Simulation summary

| Crystal | Symmetry | Theory | Density of states at the Fermi level [per eV per atom] |
|---|---|---|---|
| triclinic ZnAg2LaF8 | No. 2 | DFT (r2SCAN) | 0.56 |
| cubic TcPbO3 | No. 227 | DFT (r2SCAN) | 0.20 |
| RbHg2 | Imma | DFT (r2SCAN) | 0.54 |
| orthorhombic GaIn2La8 | No. 71 | DFT (r2SCAN) | 1.09 |
| orthorhombic MnV2Ge | No. 40 | DFT (r2SCAN) | 0.41 |
| orthorhombic Tl2PdEu | No. 63 | DFT (r2SCAN) | 0.62 |
| CaPd2Zn2 | I4/mmm | DFT (r2SCAN) | 0.40 |
| orthorhombic PtMg5 | No. 51 | DFT (r2SCAN) | 0.45 |
| tetragonal Ir3RhCa2Si4 | No. 115 | DFT (r2SCAN) | 0.42 |
| tetragonal In4La9C | No. 87 | DFT (r2SCAN) | 0.60 |
| Pd8GaSb2 | C2/m | DFT (r2SCAN) | 0.36 |
| Y3PtAl3 | C2/m | DFT (r2SCAN) | 0.56 |
| monoclinic IrNi3Ge4 | No. 6 | DFT (r2SCAN) | 0.28 |
| monoclinic Zn3Ag2Cu | No. 12 | DFT (r2SCAN) | 0.26 |
| monoclinic Sn2MnNaCl8 | No. 10 | r²SCAN+U+rVV10 | 0.28 |
| orthorhombic Pt6Pd2La2Sb | No. 38 | DFT (r2SCAN) | 0.45 |